With r2SCAN+rVV10, we obtain for the (11-20) surface of LaCu2InO4 (P-3m1) (7.2 Å film) an E_vac − E_VBM of 4.12 eV.

Calculations on the (11-20) surface of MgCu2Se2 (R-3m) (15.7 Å film) with optB86b-vdW yield an E_vac − E_VBM of 5.05 eV.

Calculations on the (100) face of KRbSb2S4 (C2, #5) (film 7.6 angstroms in thickness) with TASK yield an E_vac − E_VBM of 4.26 eV.

With HSE06, we obtain for the (11-20) face of VMgN2 (R-3m, #166) (film 5.8 angstroms in thickness) an E_vac − E_VBM of 3.65 eV.

Calculations on the (010) face of Ag2CaGeF8 (Cmmm, #65) (film 7.6 angstroms in thickness) with MS-B86bl yield an E_vac − E_VBM of 6.23 eV.

Calculations on a 2D slab of ordered PdSe0.5S1.5 (Pc, #7) (1-layer slab) with HISS yield an E_vac − E_VBM of 6.42 eV.

Calculations on the (100) face of Ag3PSe4 (Pmn21, #31) (film 15.7 angstroms in thickness) with HSE06 yield an E_vac − E_VBM of 5.90 eV.

Calculations on the (100) surface of RaI4 (P-1) (5.8 Å film) with HSE06 yield an E_vac − E_VBM of 6.89 eV.

With r2SCAN, we obtain for the (0001) face of magnesium bismuthide (R-3c, #167) (film 17.2 angstroms in thickness) an E_vac − E_VBM of 5.33 eV.

Calculations on a 2D slab of InSbSe3 (Cmc21, #36) (1-layer slab) with rVV10 yield an E_vac − E_VBM of 5.51 eV.

Calculations on the (110) face of ordered InAs0.5Sb0.5 (I-42d, #122) (film 11.2 angstroms in thickness) with HSE06 yield an E_vac − E_VBM of 5.04 eV.

Calculations on a (100)-oriented film of TaAsO5 (film thickness ~10 Å, plane indexed on the ordered lattice, S replacing the outermost O atoms) with LDA yield an E_vac − E_VBM of 6.39 eV.

Calculations on the (001) face of strontium selenate (Cmcm, #63) (film 11.3 angstroms in thickness) with PBEsol yield an E_vac − E_VBM of 7.26 eV.

Calculations on a (010)-oriented film of strontium tungstate (film thickness ~12 Å, plane indexed on the ordered lattice, S replacing the outermost O atoms) with PBEsol yield an E_vac − E_VBM of 6.31 eV.

Calculations on a (010)-oriented film of Sn2SrSe3 (~11 Å thick, indexed on the ordered crystal's axes) with WC yield an E_vac − E_VBM of 4.39 eV.

With HSE06, we obtain for the (100) face of NiBaO2 (Cmcm, #63) (film 14.1 angstroms in thickness) an E_vac − E_VBM of 4.37 eV.